Computed values

As DB (AsGaIn back-bonded) near Al₂O₃/In₀.₅Ga₀.₅As(001) with As termination, 1.3 Å into the In0.5Ga0.5As from interface 1, the upper As-terminated (001) face of In0.5Ga0.5As against Al2O3, total charge 0, reaction: among the atoms of As-H + HCl, a step that breaks As-H and As-H and forms H-H by r²SCAN (remark: one path at one site in one model; not checked against measurements) -> ΔE_rxn 0.78 eV